Simulation summary

We ran GGA-PBEsol on a (010)-oriented Au2GaTe3 surface (space group Cc, No. 9) (t_film = 19.7 Å) and found that its work function φ is 4.95 eV. When a (010)-oriented Ti2GaSi3 surface (space group Amm2, No. 38) (t_film = 7.1 Å) is calculated with GGA-PBEsol, the work function φ is 4.22 eV.